Computed values

low-density amorphous InGaZnO4 (4.75 g/cm³), Ga atom (bonded to 4 O at 1.83 to 1.88 Å) (the lower in coupling of 2 such), defect-free, quenched sample 3 / LAK on r²SCAN geometries (remark: such values missed their lab check; a learned potential made the glass) / ⁷¹Ga quadrupole coupling constant (C_Q): -9.4 MHz